First-principles data

* Ta3Ru4Ga (space group No. 123): r2SCAN meta-GGA absorption cross section per unit volume of a small sphere in water from 400 to 700 nm 7.2 μm²/μm³, absorption cross section per unit volume of a small sphere in water from 700 to 1350 nm 3.8 μm²/μm³
* BaPt4Si4 (space group No. 87): r2SCAN meta-GGA absorption cross section per unit volume of a small sphere in water from 400 to 700 nm 8.6 μm²/μm³, absorption cross section per unit volume of a small sphere in water from 700 to 1350 nm 5.1 μm²/μm³
* MgZr5Ni6 (space group No. 71): r2SCAN meta-GGA absorption cross section per unit volume of a small sphere in water from 400 to 700 nm 15 μm²/μm³, absorption cross section per unit volume of a small sphere in water from 700 to 1350 nm 7.1 μm²/μm³
* Rb2Mo3As3 (space group P-6m2): r2SCAN+rVV10 absorption cross section per unit volume of a small sphere in water from 400 to 700 nm 10 μm²/μm³, absorption cross section per unit volume of a small sphere in water from 700 to 1350 nm 2.8 μm²/μm³
* AuRhTe4 (space group No. 10): r2SCAN+rVV10 absorption cross section per unit volume of a small sphere in water from 400 to 700 nm 13 μm²/μm³, absorption cross section per unit volume of a small sphere in water from 700 to 1350 nm 3.1 μm²/μm³
* LaAl5 (space group No. 191): r2SCAN meta-GGA absorption cross section per unit volume of a small sphere in water from 400 to 700 nm 10 μm²/μm³, absorption cross section per unit volume of a small sphere in water from 700 to 1350 nm 2.6 μm²/μm³
* Sn4SbTe5 (space group I4/m): r2SCAN+rVV10 absorption cross section per unit volume of a small sphere in water from 400 to 700 nm 8.8 μm²/μm³, absorption cross section per unit volume of a small sphere in water from 700 to 1350 nm 2.0 μm²/μm³
* Mg3Ir2CuIn3 (space group No. 189): r2SCAN meta-GGA absorption cross section per unit volume of a small sphere in water from 400 to 700 nm 19 μm²/μm³, absorption cross section per unit volume of a small sphere in water from 700 to 1350 nm 3.5 μm²/μm³
* RhNbO4 (space group No. 65): r2SCAN meta-GGA absorption cross section per unit volume of a small sphere in water from 400 to 700 nm 7.1 μm²/μm³, absorption cross section per unit volume of a small sphere in water from 700 to 1350 nm 2.4 μm²/μm³
* Ca2Ga (space group No. 62): r2SCAN meta-GGA absorption cross section per unit volume of a small sphere in water from 400 to 700 nm 27 μm²/μm³, absorption cross section per unit volume of a small sphere in water from 700 to 1350 nm 6.3 μm²/μm³
* Mg2Rh5InB2 (space group No. 127): r2SCAN meta-GGA absorption cross section per unit volume of a small sphere in water from 400 to 700 nm 18 μm²/μm³, absorption cross section per unit volume of a small sphere in water from 700 to 1350 nm 7.1 μm²/μm³
* Ba3InAlSn2 (space group Imm2): r2SCAN meta-GGA absorption cross section per unit volume of a small sphere in water from 400 to 700 nm 14 μm²/μm³, absorption cross section per unit volume of a small sphere in water from 700 to 1350 nm 4.3 μm²/μm³